Calculated properties

Au4 Ti1 (#87), (101) face, thickness t = 6.7 Å by PBEsol => surface formation energy 1.73 J/m²
Pd9ZnBi2 (P4/mmm), neutral Pd-on-Bi antisite, 24-atom cell by r2SCAN => density of states N(E) averaged over approximately E_F ± 0.4 eV 0.735 states/eV per atom
Rb5CoTeO2 (P4/mmm), neutral Rb vacancy (10-fold site), 36-atom cell, from the pure elements by LDA (remark: doubtful: it includes the strain energy of another functional's geometry) => E_f 1.16 eV
Ag5 Al7 (#6), gold replacing silver (site 1 of 4), 1-in-10 replacement by rev-vdW-DF2 (remark: doubtful) => density of states N(E) averaged over approximately E_F ± 0.4 eV 0.277 states/eV per atom
Mg4 Sc1 Se5 (#139), (100) face, thickness t = 7.7 Å by SOGGA => workfunction 3.35 eV
Ba3 O9 Ru2 Zr1 (#194) by PBEsol => ΔH_f -2.41 eV per atom
Mn1 Ni3 Rh3 Ta1 (#38) by r2SCAN => V/N 13.0 Å3/atom
Au1 Ge1 Na1 (#44), palladium replacing gold, 1-in-8 replacement by r2SCAN => energy of substitution 0.09 eV
HfTi2Se, (110) film, about 10 Å thick (on the ordered crystal's own axes) by r2SCAN => computed energy band gap 0.00 eV
titanium monofluoride, two-dimensional crystal by r2SCAN+SOC => workfunction 4.06 eV
La4 S1 Sb1 Se2 (#74), (110) face, thickness t = 12.2 Å by r2SCAN => mean NN distance 2.986 Å, film thickness (nucleus to nucleus) 9.892 Å, minimum atomic pair distance r_min 2.840 Å
ordered Zr0.25Ti0.75Ni2 (#71) by EAM (force field) (remark: doubtful: it relaxed to a cell whose proportions differ from the given one's by over 8%) => V/N 13.2 Å3/atom
MAX-phase V2CGe, (11-20) face, thickness t = 7.4 Å by r2SCAN => mean NN distance 2.114 Å, film thickness (nucleus to nucleus) 6.264 Å, minimum atomic pair distance r_min 1.932 Å
HfCoSi2 (Cmcm), (001) surface, 7.8 Å film by r2SCAN => workfunction 4.37 eV
kesterite CZTS, boron replacing tin, 1-in-4 replacement by r2SCAN => computed width of the largest electronic gap close to E_F 0.791 eV, computed E_LUMO − E_HOMO 0.000 eV
Co3 Mo2 Ru3 (#38) by r2SCAN => density of states N(E) averaged over approximately E_F ± 0.4 eV 0.832 states/eV per atom
Al2 Ir1 Ni2 Rh1 Ti2 (#115), neutral titanium-on-aluminum antisite defect, cell size N_atoms = 32 by PBEsol => density of states N(E) averaged over approximately E_F ± 0.4 eV 0.814 states/eV per atom
Ti3InN (R-3m), Ag substituting for Ti, 1 in 21 by r2SCAN => energy of substitution 2.11 eV
Al4 Fe1 Mn1 (#123) by TM => computed energy band gap 0.00 eV
Hf1 In2 (#141), (001) face, thickness t = 13.4 Å by SevenNet-l3i5 (machine-learned potential) => surface formation energy 1.08 J/m²
Ge1 N2 Ti3 (#194), neutral vacancy on the titanium sublattice (6-fold site), vs. pure elements, 48 atoms/cell by PET-OMAD-S (machine-learned potential) => E_f 3.89 eV
Cu1 O4 Sr1 (#2) by EV93 (remark: doubtful) => conduction-band effective mass 1.87 m₀
Cs2 Sb1 Tl1 (#44), (100) face, thickness t = 9.2 Å by PBEsol => IP 1.95 eV
Bi2 O4 Zn1 (#12), (010) face, thickness t = 6.8 Å by r2SCAN+rVV10 => computed minimum vertical band gap 2.692 eV
Cu3AgZn2Sn2S8 (P1) by r2SCAN => ΔH_f -0.52 eV per atom
Sn2 Ta1 (#153), germanium replacing tin, 1-in-18 replacement by PET-OMat-S (machine-learned potential) => energy of substitution -0.28 eV
Hf2Zr3C5 (C2/m), (100) surface, 9.5 Å film by WC => workfunction 3.58 eV
In4 Sb1 Se3 (#139), neutral vacancy on the selenium sublattice (site 1 of 2), vs. pure elements, 32 atoms/cell by HSE06 (remark: doubtful: it includes the strain energy of another functional's geometry) => E_f 1.63 eV
ordered Rb0.2Na0.8I (#12), (100) face, thickness t = 13.4 Å by PBEsol => IP 5.87 eV
Cs1 Mo2 O8 V1 (#164), (10-10) face, thickness t = 9.8 Å by PBEsol => magnetic moment per atom 0.17 μB/atom
Hf3 Te2 (#139), cobalt replacing hafnium (10-fold site), 1-in-15 replacement by rVV10 => energy of substitution 1.01 eV
Ag1 Bi1 Sn1 (#107), (100) face, thickness t = 5.0 Å by r2SCAN (remark: doubtful) => density of states N(E) averaged over approximately E_F ± 0.2 eV 0.366 states/eV per atom